Simulation summary

Q: What does LAK on r2SCAN geometries give for an O atom (neighbours Zn at 1.90 Å (which has 4 O), Zn at 2.01 Å (4 O), In at 2.09 Å (5 O), In at 2.12 Å (6 O); 3.67 Å from the defect) at an O vacancy holding one H (charge +1; as H on metal; the missing O was bonded to 2 Ga and 2 Zn; nearest metals Zn at 1.7 Å, Ga at 1.7 Å, Ga at 2.3 Å, Zn at 2.6 Å and Zn at 3.6 Å) in amorphous InGaZnO4 (remark: such values missed their lab check; a learned potential made the glass)?
A: The ¹⁷O C_Q is 0.96 MHz and the quadrupolar asymmetry parameter ηQ is 0.88.

Q: What does r2SCAN with semicore states give for an O atom (bonded to 1 In and 2 Ga at 1.81 to 2.12 Å) in a-InGaO (In:Ga = 1:2) (defect-free, quenched sample 1) (remark: such values missed their lab check; a learned potential made the glass)?
A: The ¹⁷O C_Q is 5.48 MHz.

Q: What does LAK on r2SCAN geometries give for an O atom (bonded to 3 In; 3.19 Å from the defect) at interstitial H (charge -1; as H on metal; nearest metals Ga at 1.7 Å, In at 1.9 Å, Zn at 2.2 Å, Ga at 3.0 Å and In at 3.4 Å) in a-In–Ga–Zn–O with cation ratio In:Ga:Zn = 3:1:2 (remark: such values missed their lab check; a learned potential made the glass; the structure isn't a minimum in HSE06; usually not the lowest form at this charge)?
A: The ¹⁷O C_Q is 5.13 MHz.

Q: What does r2SCAN with semicore states give for an O atom (bonded to 1 In and 2 Ga at 1.80 to 2.16 Å) in a-In–Ga–Zn–O with cation ratio In:Ga:Zn = 1:2:1 (defect-free, quenched sample 4) (remark: such values missed their lab check; a learned potential made the glass)?
A: The ¹⁷O C_Q is 6.38 MHz.

Task: estimate the DFT-r2SCAN result for an O atom (bonded to 1 In and 2 Ga; 3.37 Å from the defect) at an O vacancy (charge 0; the missing O was bonded to 2 In and 2 Ga; nearest metals Ga at 1.5 Å, Ga at 1.9 Å, In at 2.4 Å, In at 2.5 Å and Zn at 3.5 Å) in amorphous In-Ga-Zn oxide (In:Ga:Zn = 4:2:3) (remark: such values missed their lab check; a learned potential made the glass; it may ionize in a larger cell).
Answer: ¹⁷O C_Q -4.49 MHz and quadrupolar asymmetry parameter ηQ 0.77

Task: estimate the HSE06 on r2SCAN geometries result for an O atom (bonded to 2 In and 1 Ga at 1.84 to 2.14 Å) in a-In–Ga–Zn–O with cation ratio In:Ga:Zn = 5:1:6 (defect-free, quenched sample 4) (remark: such values missed their lab check; a learned potential made the glass).
Answer: ¹⁷O C_Q 5.01 MHz

Q: What does DFT-r2SCAN give for an O atom (bonded to 3 Ga; 3.89 Å from the defect) at interstitial H (charge +1; as a hydroxyl; nearest metals Ga at 2.3 Å, Ga at 2.4 Å, Ga at 2.4 Å, Ga at 2.8 Å and Ga at 3.0 Å) in amorphous Ga2O3 (remark: such values missed their lab check; a learned potential made the glass)?
A: The ¹⁷O C_Q is 4.89 MHz and the quadrupolar asymmetry parameter ηQ is 0.24.

Task: estimate the HSE06 on r2SCAN geometries result for an O atom (neighbours Ga at 1.81 Å (which has 4 O), Ga at 1.86 Å (5 O), Ga at 2.29 Å (4 O); 2.44 Å from the defect) at interstitial H (charge -1; as H on metal; nearest metals Zn at 1.7 Å, Ga at 1.7 Å, Zn at 3.1 Å, Ga at 3.2 Å and Zn at 3.2 Å) in a-GaZnO (Ga:Zn = 5:1) (remark: such values missed their lab check; a learned potential made the glass; usually not the lowest form at this charge; includes a lasting rearrangement of the glass).
Answer: ¹⁷O C_Q 5.37 MHz and quadrupolar asymmetry parameter ηQ 0.76